Computed values

optB88-vdW run on Sc3GeN (100) in P4/mbm, 12.2 Å thin film finished: density of states N(E) averaged over approximately EF ± 0.2 eV = 1.013 states/eV per atom
PBEsol run on Ta4NiPt3Si4 in P-43m (remark: doubtful: the cell and its end members may not have kept one structure) finished: mixing energy relative to TaPtSi and TaNiSi in the F-43m structure = -19.23 meV/atom
r2SCAN run on Co2Fe3Ni3 in P4mm finished: density of states N(E) averaged over approximately EF ± 0.4 eV = 0.769 states/eV per atom, degree of spin polarisation around EF = -64.56 %, largest atomic spin magnetic moment = 3.002 μ_B
AM05 run on titanium orthosilicate in I41md finished: theoretical bandgap energy = 1.57 eV
PBEsol run on Nb4Mn5Al in P4/mmm, (110) surface, 8.6 Å film finished: surface formation energy = 2.60 J m⁻²
OFR2 run on C11b molybdenum digermanide, Ni atom occupying a Ge lattice site, 1/18 substitution (remark: doubtful: it includes the strain energy of another functional's geometry) finished: ΔE_sub = 1.07 eV
PBEsol run on Ba2Cu3BiO6 in P4/mmm, (101) surface, 3.7 Å film finished: density of states N(E) averaged over approximately EF ± 0.2 eV = 1.243 states/eV per atom
r2SCAN run on Fe2Co3Pt in P-3m1, neutral Fe-on-Co antisite defect (11-fold site), simulation box of 36 atoms finished: mean radial displacement of the defect's first coordination shell (positive outward) = 0.007 Å, maximum change in position of a host atom = 0.043 Å
optB86b-vdW run on Nb2Mo2O11 in R-3m, sheet, 1 layer (remark: doubtful: it includes the strain energy of another functional's geometry) finished: E_f = -2.31 eV atom⁻¹
r2SCAN run on TaFePt2 in P4/mmm, Ni atom occupying a Fe lattice site, 1/8 substitution (remark: doubtful) finished: density of states N(E) averaged over approximately EF ± 0.4 eV = 0.595 states/eV per atom, degree of spin polarisation around EF = 0.54 %, total spin magnetic moment of the cell = 7.714 μ_B, largest atomic spin magnetic moment = 2.093 μ_B
HLE16 run on ordered Cd0.2Hg0.8Te (100) in Imm2, 9.2 Å thin film finished: EA = 5.17 eV
r2SCAN run on 3R beta-CuCNS, Ga atom occupying a C lattice site, 1/8 substitution finished: ΔE_sub = 1.70 eV
SevenNet-0 (machine-learned potential) run on TiCo4Ni4 in I4/mmm finished: V/N = 11.0 Å³ per atom
r2SCAN run on ScZnIn2 in P4/mmm, neutral B interstitial, 32-atom cell finished: maximum change in position of a host atom = 0.147 Å
r2SCAN+D3(BJ) run on Rb2AsOF5 (100) in I4mm, 8.9 Å thin film finished: theoretical bandgap energy = 4.14 eV
PBEsol run on InAl5As6 in C2 finished: V/N = 23.6 Å³ per atom
HSEsol run on Y2ZrIr3 in P63/mmc finished: density of states N(E) averaged over approximately EF ± 0.4 eV = 0.460 states/eV per atom
HISS run on orthorhombic tungsten diphosphide (100), 9.5 Å thin film finished: density of states N(E) averaged over approximately EF ± 0.2 eV = 0.374 states/eV per atom
HSE06 run on LaNiRuGe2 (100) in I-4m2, 12.2 Å thin film finished: E_vac − EF = 3.72 eV
PET-MAD-S 1.6 (machine-learned potential) run on Na2AgCl3 in Immm finished: G_VRH = 14.18 GPa, modulus of elasticity (Hill average) = 37.53 GPa, Poisson's ratio νH in the Hill approximation = 0.323, speed of sound (longitudinal, polycrystalline) = 4.065 km s⁻¹, S-wave velocity of the polycrystalline material = 2.079 km s⁻¹, Debye temperature (elastic) = 247.7 K
r2SCAN+D3(BJ) run on Pd5SnTe2 in I4/mmm finished: E_f = -0.45 eV atom⁻¹
PBEsol run on MgSc3O in Pm-3m, neutral Sc vacancy defect, 40 atoms per supercell, pure elements as reference finished: formation energy E_f = 1.91 eV
r2SCAN run on Cd5STeSe3 in Cm finished: V/N = 23.6 Å³ per atom
MACE-MPA-0 (machine-learned potential) run on In2SeS in Pmn21 finished: E_f = -0.49 eV atom⁻¹
rev-vdW-DF2 run on NbPtPd4 (100) in Cmmm, 5.9 Å thin film finished: density of states N(E) averaged over approximately EF ± 0.2 eV = 0.842 states/eV per atom
r2SCAN run on YIrO5 in C2/c, F substituting for O (site 1 of 3), 1 in 20 finished: density of states N(E) averaged over approximately EF ± 0.4 eV = 0.513 states/eV per atom
r2SCAN+SOC run on Ti2V3Cu in R-3m finished: density of states N(E) averaged over approximately EF ± 0.4 eV = 1.114 states/eV per atom
r2SCAN run on Pb2CdSnTe4 in R3m finished: E_f = -0.42 eV atom⁻¹
TM run on LuYO4 in Cm finished: direction-averaged hole mass mh (harmonic mean) = 2.097 m₀
r2SCAN+rVV10 run on IrCo6Ni5 in Cmmm finished: density of states N(E) averaged over approximately EF ± 0.4 eV = 0.859 states/eV per atom, degree of spin polarisation around EF = -63.13 %, largest atomic spin magnetic moment = 2.022 μ_B
HISS run on americium(II) iodide (001) in P21/c, 11.4 Å thin film finished: theoretical bandgap energy = 2.90 eV
HSE06 run on CaB12Sn in Fm-3m, C atom occupying a B lattice site, 1/48 substitution finished: theoretical largest eigenvalue gap in the neighborhood of the Fermi level = 0.520 eV, theoretical HOMO-LUMO gap = 0.000 eV